{"formula": "α-cristobalite SiO2(101) with 4.9 single silanols per nm²", "case": "reaction O-Fe(iPr-amd)* + NH3 → O-Fe(NH2)* + HiPr-amd (co-reactant's ligand exchange; following O-H* + Fe(iPr-amd)2 → O-Fe(iPr-amd)* + HiPr-amd; the grafted Fe is bonded to one O and one OH of the surface; iPr-amd = N,N'-diisopropylacetamidinato), 1.63 nm² cell", "xc": "HSE06-D3(BJ)//r²SCAN+rVV10", "remark": "r2SCAN+rVV10 missed its lab check on barriers", "activation barrier relative to the adsorbed state [eV]": 0.86, "ETS relative to separated reactants [eV]": -0.06, "reverse activation barrier measured from the adsorbed final state [eV]": 0.21, "Ea,overall incl. desorption (largest energy increase from any state to a later one) [eV]": 2.11}